DFT results

Crystal, Space group, System, Theory, Remark, Result
Rb2Zn2OS2, C2/m, "neutral V(Rb) defect, relative to the pure elements, supercell of 28 atoms", GGA-PBEsol, -, energy of formation 3.25 eV
AsP3, Cm, "two-dimensional crystal, number of layers: 4", MVS, doubtful, ionization potential (IP) 5.72 eV